DFT results

MgCd3SeTe3 (P3m1, trigonal) | PBEsol+D3(BJ) | second-order elastic constant C13 34.28 GPa | second-order elastic constant C33 74.20 GPa | second-order elastic constant C44 10.01 GPa | ν (Hill average) 0.380 | longitudinal sound velocity vl (polycrystalline) 3.387 km s⁻¹ | transverse acoustic velocity vT in polycrystalline form 1.492 km s⁻¹
SnGe2 (P-3m1, trigonal), +1% isotropic strain within the (0001) plane | HSE12 | theoretical bandgap energy 0.00 eV
AlVPd2 (P4/mmm, tetragonal) | GGA-PBEsol | average DOS within approximately ±0.2 eV of the Fermi level 0.873 states/eV per atom | average vF 3.263 10⁵ m/s | VRH shear modulus G 80.69 GPa | Young's modulus E in the Hill approximation 212.6 GPa | second-order elastic constant C11 305.1 GPa | second-order elastic constant C12 105.8 GPa
In3Al4P4As3 (R3m, rhombohedral) | PET-OMat-S (machine-learned potential) | mean atomic volume 24.3 Å³/atom